[HSE06 hybrid DFT] C on Ga's site with added H near the interface of Si3N4 on the polar faces of GaN, 5.7 Å into the GaN from interface 1, the Ga face, (0001), of GaN against Si3N4 (remark: one site in one model; the passivant doesn't stay bonded at the defect; not checked against measurements): Eb(H) at constant q = +1 (vs. free H atom, Eb > 0 means bound) = 2.39 eV, E_bind(H) (relative to the isolated atom, εF at the VBM of GaN, positive if exothermic) = 4.81 eV, H binding energy Eb (free-atom reference, positive if bound, EF at GaN midgap) = 3.20 eV
[RPBE] Au (Fm-3m), Ga on Au's site next to a vacancy of Au, in the lowest form on its migration path (remark: a rival form or path lies close; the same calculation in PBEsol missed its lab check): defect relaxation volume = -8.5 Å³
[HSE06 hybrid DFT] hexagonal gallium nitride, defect pair of a fluorine interstitial and phosphorus incorporated on the nitrogen sublattice, net spin 0 μB at charge +3 and 1 μB at charge +2, in a metastable form at charge +3 (remark: it has rearranged away from the named sites; one charge is never the lowest (negative U); such barriers missed their lab check, and real ones can be far lower): classical barrier to electron trapping by the defect in charge state +3, from configuration-coordinate curves = 1.89 eV, Marcus activation energy for electron capture by the defect in charge state +3 = 2.27 eV, classical activation energy for hole capture at charge +2, from the CC diagram = 0.07 eV, Marcus activation energy for hole capture by the defect in charge state +2 = 0.07 eV
[G0W0@ωB97X-D3(BJ)//ωB97X-D3(BJ)] gaseous Zr(NMe2)3(SMe), name: tris(dimethylamido)(methanethiolato)zirconium (remark: not checked against measurements): binding energy of occupied level 7 counted down from the HOMO, degenerate levels counted once = 11.2 eV, binding energy of occupied level 8 counted down from the HOMO, degenerate levels counted once = 11.8 eV, binding energy of occupied level 9 counted down from the HOMO, degenerate levels counted once = 13.1 eV, binding energy of occupied level 10 counted down from the HOMO, degenerate levels counted once = 13.8 eV, binding energy of occupied level 11 counted down from the HOMO, degenerate levels counted once = 14.3 eV, binding energy of occupied level 12 counted down from the HOMO, degenerate levels counted once = 15.0 eV
[DFT (PBEsol)] yttrium-doped AlN, hexagonal BN-like polymorph with planarity enforced, 8.33% cation-site doping, clamped to the wurtzite phase's (0001) plane at +1% biaxial strain, one quasi-random Al44Y4N48 cell (remark: not checked against measurements): relative energy with respect to the wurtzite film = 296.8 meV per formula unit
[HSE06 on r²SCAN geometries] non-crystalline In-Zn oxide of metal composition In:Zn = 2:1, O atom (bonded to 3 In and 1 Zn; 3.74 Å from the defect) at an O vacancy (charge 0; the missing O was bonded to 4 In; nearest metals In at 1.7 Å, In at 2.4 Å, In at 2.5 Å, In at 2.8 Å and Zn at 3.7 Å) (remark: such values missed their lab check; a learned potential made the glass; includes a lasting rearrangement of the glass): nuclear quadrupole coupling constant C_Q of ¹⁷O = -1.95 MHz
[r²SCAN-D4//ωB97X-D3(BJ)] reactant complex of the gas-phase ligand exchange Sc(Me-amd)Cp2 + AlCl3 → Sc(Me-amd)CpCl + AlCpCl2, singlet; Me-amd: N,N'-dimethylacetamidinate (remark: not checked against measurements): relative enthalpy ΔH at 298 K (isolated reactants taken as zero) = -172.9 kJ/mol
[r²SCAN with HSE06 band edges] cubic lanthanum oxide, boron incorporated on the oxygen sublattice (remark: r2SCAN misplaces the host's 4f levels; a charge may not be stable; the host's gap may be too narrow): trap level Et − Ev (4+/3+) = 3.21 eV, trap depth Ec − Et (4+/3+) = 1.71 eV, trap level Et − Ev (1-/2-) = 4.54 eV, trap depth Ec − Et (1-/2-) = 0.39 eV, trap level Et − Ev (2-/3-) = 4.75 eV, trap depth Ec − Et (2-/3-) = 0.17 eV
[PBEsol on HSE06 geometries] alpha-quartz SiO2 (P3221), Ge on Si's site next to S on O's site, charge +1, spin 1/2, about C1 symmetry, nucleus: O with 1 Si at 1.63 Å and 1 Ge at 1.72 Å, 3.0 Å from the atom with the most spin: isotropic hyperfine parameter a for ¹⁷O = -3.95 MHz, anisotropic part b of the ¹⁷O hyperfine interaction (A∥ = a_iso + 2b) = -7.01 MHz, ¹⁷O quadrupole coupling constant = -6.14 MHz, site spin magnetisation (Voronoi-cell integration) = 0.042 electrons
[rev-vdW-DF2] the reaction AlH3(N(CH3)3)* → AlH2(N(CH3)3)* + H* on Al-terminated Al3Ta(110) precovered with 17.9 Ta per nm², 1.4 nm² cell (remark: this method missed its lab check on clean surfaces' barriers; no saddle, as the path falls straight to the products): highest energy on the proposed pathway, relative to the vapour-phase reactant = -4.06 eV
[HSE06 hybrid DFT] ZB gallium arsenide, defect pair of a missing arsenic atom and silicon incorporated on the arsenic sublattice, charge -1, spin 1/2, about C1 symmetry, nucleus: As with 4 Ga at 2.44 to 2.48 Å, 2.48 Å from the atom with the most spin (remark: this charge is never the stable one): eQV_zz/h at the ⁷⁵As nucleus = 28.4 MHz, electric field gradient asymmetry parameter = 0.36, site spin magnetisation (Voronoi-cell integration) = 0.061 electrons, integrated s spin density inside the atomic PAW sphere = 0.005 electrons, site-projected net spin of p character (PAW sphere) = 0.024 electrons, d-projected spin magnetization within the atom's PAW sphere = 0.002 electrons
[r2SCAN meta-GGA] non-crystalline Ga-Zn oxide of metal composition Ga:Zn = 1:1, O atom (neighbours Ga at 1.79 Å (which has 4 O), Ga at 1.84 Å (4 O), Zn at 2.00 Å (5 O); 3.18 Å from the defect) at an O vacancy holding one H (charge +1; as H on metal; the missing O was bonded to 2 Ga and 1 Zn; nearest metals Ga at 1.8 Å, Zn at 2.1 Å, Ga at 2.8 Å, Zn at 2.9 Å and Ga at 3.2 Å) (remark: such values missed their lab check; a learned potential made the glass): nuclear quadrupole coupling constant C_Q of ¹⁷O = 5.43 MHz, quadrupolar asymmetry parameter ηQ = 0.60